transition-state theory on r²SCAN+rVV10 gives the reaction Si-Si + HF → Si-F + H-Si of one molecule with one Si-Si bond in amorphous SiC:H dielectric whose H atomic fraction is 42% (represented by Si40C44H60) (breaking one 2.47 Å bond picked to give a low-energy transition state, where the target Si bonds to 3 C and 1 Si and the outgoing Si to 3 C and 1 Si, making angles of 101°, 110° and 119° with the bond being broken) (remark: not checked against measurements; the glass is a bond-switching model; other bonds change too; no tunnelling or back reaction) a log₁₀(k0/s⁻¹) at 25 °C, with the zero-point term absorbed into the prefactor k0 of 14.7, a log10 of the rate constant in s⁻¹ from the pre-reaction complex at 400 °C of 8.6, a log₁₀ k_eff (effective rate per bond in s⁻¹, equilibrium with 1 bar gas, 400 °C) of -0.2, a log₁₀(k0/s⁻¹) at 400 °C, with the zero-point term absorbed into the prefactor k0 of 13.7, a log10 of the rate constant in s⁻¹ from the pre-reaction complex at 900 °C of 10.5 and a log₁₀ k_eff (effective rate per bond in s⁻¹, equilibrium with 1 bar gas, 900 °C) of 2.5.
transition-state theory on r²SCAN+rVV10 predicts that the reaction Si-N + H2 → Si-H + H-N of one molecule with one Si-N bond in amorphous SiOCN containing 11 atomic percent hydrogen (modeled as Si40O40N18C10H14) (at one 1.74 Å bond picked for a low transition state, with the attacked Si bonded to 1 O, 1 N and 2 C, and the leaving N to 1 H and 2 Si at angles of 113° and 121° to the bond) (remark: not checked against measurements; the glass is a bond-switching model; the highest of 2 saddles; no tunnelling or back reaction) has a log₁₀(k0/s⁻¹) at 25 °C, with the zero-point term absorbed into the prefactor k0 of 9.5, a log10 of the rate constant in s⁻¹ from the pre-reaction complex at 400 °C of -4.8, a log₁₀ k_eff (effective rate per bond in s⁻¹, equilibrium with 1 bar gas, 400 °C) of -7.3, a log₁₀(k0/s⁻¹) at 400 °C, with the zero-point term absorbed into the prefactor k0 of 9.4, a log10 of the rate constant in s⁻¹ from the pre-reaction complex at 900 °C of 1.1 and a log₁₀ k_eff (effective rate per bond in s⁻¹, equilibrium with 1 bar gas, 900 °C) of -1.5.
transition-state theory on r²SCAN+rVV10 gives the reaction Si-Si + NH3 → Si-NH2 + H-Si of one molecule with one Si-Si bond in amorphous SiOₓ with x = 1.5 (modelled as Si44O66) (at one 2.29 Å bond picked as typical, with the attacked Si bonded to 2 O and 2 Si, and the leaving Si to 1 O and 3 Si at angles of 101°, 104° and 110° to the bond) (remark: not checked against measurements; the glass is a bond-switching model; other bonds change too; no tunnelling or back reaction) a log₁₀(k0/s⁻¹) at 25 °C, with the zero-point term absorbed into the prefactor k0 of 12.8, a log10 of the rate constant in s⁻¹ from the pre-reaction complex at 400 °C of -13.0, a log₁₀ k_eff (effective rate per bond in s⁻¹, equilibrium with 1 bar gas, 400 °C) of -15.0, a log₁₀(k0/s⁻¹) at 400 °C, with the zero-point term absorbed into the prefactor k0 of 11.6, a log10 of the rate constant in s⁻¹ from the pre-reaction complex at 900 °C of -2.9 and a log₁₀ k_eff (effective rate per bond in s⁻¹, equilibrium with 1 bar gas, 900 °C) of -6.4.
transition-state theory on r²SCAN+rVV10 predicts that the reaction Si-H + CH3OH → Si-OCH3 + H2 of one molecule with one Si-H bond in amorphous hydrogenated silicon carbonitride (a-SiCN:H) containing 39 at.% hydrogen (Si36N22C28H54 model) (one site selected as typical, initial bond length 1.49 Å, attacked Si linked to 2 H and 2 C, leaving-group H to 1 Si) (remark: not checked against measurements; the glass is a bond-switching model; no tunnelling or back reaction) has a log₁₀(k0/s⁻¹) at 900 °C, with the zero-point term absorbed into the prefactor k0 of 12.4.
transition-state theory on r²SCAN+rVV10 gives the reaction Si-O + H2S → Si-SH + H-O of one molecule with one Si-O bond in low-k organosilicate glass (SiCOH) with a 2:3 CH3:Si ratio (Si27C18O45H54 supercell) (for one representative 1.62 Å Si–O bond, attacked Si coordinated by 3 O and 1 C, leaving O by 2 Si, Si–O–Si angle 150°) (remark: not checked against measurements; the glass is a bond-switching model; rough, as the saddle's unstable mode wasn't resolved; no tunnelling or back reaction) a log₁₀(k0/s⁻¹) at 25 °C, with the zero-point term absorbed into the prefactor k0 of 10.9, a log10 of the rate constant in s⁻¹ from the pre-reaction complex at 400 °C of -5.2, a log₁₀ k_eff (effective rate per bond in s⁻¹, equilibrium with 1 bar gas, 400 °C) of -10.3, a log₁₀(k0/s⁻¹) at 400 °C, with the zero-point term absorbed into the prefactor k0 of 11.3, a log10 of the rate constant in s⁻¹ from the pre-reaction complex at 900 °C of 1.9 and a log₁₀ k_eff (effective rate per bond in s⁻¹, equilibrium with 1 bar gas, 900 °C) of -3.8.
transition-state theory on r²SCAN+rVV10 gives the reaction Si-O + H2 → Si-H + H-O of one molecule with one Si-O bond in hydrogen-free silicon oxycarbide glass with 9 atomic percent carbon (simulated as Si42C10O64) (one typical bond, r = 1.63 Å, θ(Si–O–Si) = 134°, nearest neighbors of attacked Si: 4 O, of leaving O: 2 Si) (remark: not checked against measurements; the glass is a bond-switching model; no tunnelling or back reaction) a log₁₀(k0/s⁻¹) at 900 °C, with the zero-point term absorbed into the prefactor k0 of 12.3.
transition-state theory on r²SCAN+rVV10 gives the reaction Si-N + H2S → Si-SH + H-N of one molecule with one Si-N bond in a-SiN:H with 20 at.% H (Si44N62H26 model) (at one 1.79 Å bond picked for a low transition state, with the attacked Si bonded to 1 H and 3 N, and the leaving N to 1 H and 2 Si at angles of 119° and 126° to the bond) (remark: not checked against measurements; the glass is a bond-switching model; no tunnelling or back reaction) a log₁₀(k0/s⁻¹) at 25 °C, with the zero-point term absorbed into the prefactor k0 of 13.6, a log10 of the rate constant in s⁻¹ from the pre-reaction complex at 400 °C of 9.8, a log₁₀(k0/s⁻¹) at 400 °C, with the zero-point term absorbed into the prefactor k0 of 13.0, a log10 of the rate constant in s⁻¹ from the pre-reaction complex at 900 °C of 11.0 and a log₁₀(k0/s⁻¹) at 900 °C, with the zero-point term absorbed into the prefactor k0 of 12.8.
transition-state theory on r²SCAN+rVV10 predicts that the reaction Si-O + H2O → Si-OH + H-O of one molecule with one Si-O bond in SiO2 (amorphous, ordinary density, from bond switching) (one typical bond, r = 1.61 Å, θ(Si–O–Si) = 166°, nearest neighbors of attacked Si: 4 O, of leaving O: 2 Si) (remark: not checked against measurements; the glass is a bond-switching model; the highest of 2 saddles; rough, as the saddle's unstable mode wasn't resolved; the attacked bond doesn't fully break; a higher saddle may lie on the way; no tunnelling or back reaction) has a log₁₀(k0/s⁻¹) at 900 °C, with the zero-point term absorbed into the prefactor k0 of 10.6.
transition-state theory on r²SCAN+rVV10 gives the reaction Si-O + H2O → Si-OH + H-O of one molecule with one Si-O bond in amorphous Si2N2O (at one 1.63 Å bond picked for a low transition state, with the attacked Si bonded to 3 O and 1 N, and the leaving O to 2 Si at an angle of 122° to the bond) (remark: not checked against measurements; a learned potential made the glass; the attacked bond doesn't fully break; no tunnelling or back reaction) a log₁₀(k0/s⁻¹) at 900 °C, with the zero-point term absorbed into the prefactor k0 of 13.3.
transition-state theory on r²SCAN+rVV10 gives the reaction B-O + HF → B-F + H-O of one molecule with one B-O bond in BPSG oxide with atomic ratios B/Si = 3/14 and P/Si = 2/14 (simulation cell Si28B6P4O75) (local environment of one typical 1.36 Å bond: 3 O around the attacked B, 1 B and 1 Si around the departing O, with a 124° bond angle at the latter) (remark: not checked against measurements; the glass is a bond-switching model; the attacked bond doesn't fully break; no tunnelling or back reaction) a log₁₀(k0/s⁻¹) at 900 °C, with the zero-point term absorbed into the prefactor k0 of 12.1.
transition-state theory on r²SCAN+rVV10 predicts that the reaction P-O + H2O → P-OH + H-O of one molecule with one P-O bond in phosphosilicate glass (P/Si molar ratio 0.125, simulated as Si32P4O74) (at one 1.58 Å bond picked for a low transition state and for a low product, with the attacked P bonded to 4 O, and the leaving O to 1 P and 1 Si at an angle of 147° to the bond) (remark: not checked against measurements; the glass is a bond-switching model; the highest of 2 saddles; the H passes by way of another atom; a higher saddle may lie on the way; no tunnelling or back reaction) has a log₁₀(k0/s⁻¹) at 25 °C, with the zero-point term absorbed into the prefactor k0 of 14.1, a log10 of the rate constant in s⁻¹ from the pre-reaction complex at 400 °C of 3.6, a log₁₀ k_eff (effective rate per bond in s⁻¹, equilibrium with 1 bar gas, 400 °C) of -0.3, a log₁₀(k0/s⁻¹) at 400 °C, with the zero-point term absorbed into the prefactor k0 of 13.1, a log10 of the rate constant in s⁻¹ from the pre-reaction complex at 900 °C of 7.3 and a log₁₀ k_eff (effective rate per bond in s⁻¹, equilibrium with 1 bar gas, 900 °C) of 2.1.
transition-state theory on r²SCAN+rVV10 predicts that the reaction Si-O + HF → Si-F + H-O of one molecule with one Si-O bond in hybrid organosilica glass (SiCOH) with CH2 substituted for one in four bridging oxygens (simulation cell Si32C16O48H32) (one typical bond, r = 1.63 Å, θ(Si–O–Si) = 144°, nearest neighbors of attacked Si: 4 O, of leaving O: 2 Si) (remark: not checked against measurements; the glass is a bond-switching model; the highest of 2 saddles; rough, as the saddle's unstable mode wasn't resolved; no tunnelling or back reaction) has a log₁₀(k0/s⁻¹) at 900 °C, with the zero-point term absorbed into the prefactor k0 of 11.3.